{"compound": "bare RuAl(110) surface", "system": "surface Ru atom (bonded to 6 Al and 4 Ru, and to N of the adsorbate; level with the adsorbate-free surface's top heavy atom; one of 2 alike) beside intact adsorbed NH, adsorbate coverage of 1.00 per nm²", "method": "PBEsol ΔSCF on r2SCAN+rVV10 geometries", "remark": "its lab check passed, but had no case like this", "core-level Ru 3d5/2 binding-energy shift (relative to the substrate's own line) [eV]": 0.34}
{"compound": "gas-phase reaction BMe3 + H2S → BMe2(SH) + CH4", "method": "PBE0-D3(BJ)", "remark": "not checked against measurements; the barrier from the reactants' complex may be much higher", "activation enthalpy at 298 K (one step, from separated reactants) [kJ/mol]": 70.2, "activation entropy at 298 K and 1 bar (one step, from separated reactants) [J/(mol K)]": -168}
{"compound": "amorphous Al2O3 with 7.2 OH per nm²", "system": "O atom (in CO2; bonded to C, and to Al of the surface) of reacted CO2 (turned into CHO3 (with OH from the slab, on Al)), coverage 0.90 per nm²", "method": "r2SCAN+rVV10", "remark": "one small patch, and a learned potential made the glass; the surface is metastable, as it has a lower form; other products may be lower", "bond length O-C [Å]": 1.28, "bond length O-Al (to the surface) [Å]": 1.89, "height above the adsorbate-free surface's top heavy atom [Å]": -0.5}
{"compound": "antiparallel bilayer ZrSe2 sliding from AbC AcB to AbC BaC stacking", "system": "bottom-up stacking notation, uppercase anions", "method": "optB86b-vdW", "remark": "not checked against measurements", "lattice constant (fixed at the lone layer's) [Å]": 3.763, "change in the electrostatic potential step (vacuum above minus below) [mV]": -176.9, "switchable 2D polarization (half the magnitude of the change in the vertical dipole per area) [pC/m]": 0.783, "2D elastic constant C11 of one layer [N/m]": 67.9, "2D elastic constant C12 of one layer [N/m]": 13.0}
{"compound": "Ge-Si cleavage by aqueous HF/HCl in a GeH2(SiH3)-SiH3 cluster representing SiGe", "system": "direct reaction with 1 M pre-associated etchant without forming an adduct, 3 extra explicit solvent waters", "method": "ωB97M-V/SMD//B3LYP-D4", "remark": "this method missed its lab check; ωB97M-V's barriers for Ge and SiGe are far above those from measured etch rates", "gas-phase electronic part of the Gibbs energy barrier at 25 °C [kJ/mol]": 84.8, "continuum solvation part of the Gibbs energy barrier at 25 °C [kJ/mol]": 48.2, "zero-point part of the Gibbs energy barrier at 25 °C [kJ/mol]": -5.0, "thermal enthalpy part of the Gibbs energy barrier at 25 °C [kJ/mol]": 6.3, "entropic (-TΔS) part of the Gibbs energy barrier at 25 °C [kJ/mol]": 38.6}
{"compound": "Cl/Si(100)-(2×1) with Cl-Si-Si-Cl dimers", "system": "etch step (*Si)2(*SiCl)SnCl + HCl(g) → (*Si)2SnCl2 + *SiHCl (HCl breaking the Sn-Si dimer bond; Sn in place of the reacting Si atom), 1.18 nm² supercell", "method": "transition-state theory on RPBE//r2SCAN+rVV10", "remark": "r2SCAN+rVV10 missed its lab check on barriers", "log10 of the rate of crossing the barrier in s⁻¹ (from the gas at 1 Torr, per free site, 25 °C)": -33.6, "log10 of the rate of crossing the barrier in s⁻¹ (from the gas at 1 Torr, per free site, 250 °C)": -18.0, "log10 of the rate of crossing the barrier in s⁻¹ (from the gas at 1 Torr, per free site, 600 °C)": -9.6}
{"compound": "e + SnH2Br → H + SnHBr+ + 2e (dissociative ionization, gas phase)", "method": "PBE0-D3(BJ)//ωB97X-D3(BJ)", "remark": "not checked against measurements", "thermochemical threshold energy at 0 K [eV]": 10.42}
{"compound": "the gas-phase dissociation NbF2Cl2⁺ → NbF2Cl + Cl⁺", "method": "ωB97M-V//ωB97X-D3(BJ)", "remark": "not checked against measurements", "dissociation energy at 0 K [eV]": 8.89}